Computed values

- SrAl4C2N2 (space group P42/m): hybrid DFT (HSE06) calculated smallest direct band-gap energy Eg,dir 2.09 eV
- WB2P4 (space group No. 194): hybrid DFT (HSE06) calculated smallest direct band-gap energy Eg,dir 1.09 eV, mass per unit volume 5.78 g cm⁻³
- Ba6Gd2Te3O18 (space group No. 166): hybrid DFT (HSE06) calculated smallest direct band-gap energy Eg,dir 4.66 eV
- Bi2W2O9 (space group No. 60): hybrid DFT (HSE06) calculated smallest direct band-gap energy Eg,dir 3.64 eV, calculated Eg^SOC 3.51 eV [measured: Bi2W2O9 (aurivillius-like): band gap = 3.0 eV]
- Be2SnSiP4 (space group No. 82): hybrid DFT (HSE06) calculated smallest direct band-gap energy Eg,dir 1.91 eV
- CuNOF4 (space group C2/m): hybrid DFT (HSE06) calculated smallest direct band-gap energy Eg,dir 3.59 eV
- CaZr(BO3)2 (calcium zirconium borate) (space group No. 148): hybrid DFT (HSE06) calculated smallest direct band-gap energy Eg,dir 6.29 eV
- KTmO2 (space group No. 194): hybrid DFT (HSE06) (remark: 4f levels left out) calculated smallest direct band-gap energy Eg,dir 5.62 eV